Computed values

α-cristobalite SiO2(101) with 4.9 Q³ silanols/nm², O atom (in C7H12HfNO2; bonded to O and Hf) of the adsorbed product of the step O-Hf(C5H5)(NMe2)2* + H2O2 → O-Hf(C5H5)(NMe2)(OOH)* + HNMe2 (earlier: HfCp(NMe2)3 binds at O-H and loses NMe2 as HNMe2), coverage 0.61 × 10¹⁴ cm⁻²; r2SCAN on r2SCAN+rVV10 geometries (remark: the product may have lower forms; less sure, as electrons probably drifted into a level that the hole pulls down); Bader charge of O (with the core hole, counting its charge): -0.31 e; adsorbate's gain of Bader electrons with the core hole (which overstates the charge transfer): 0.12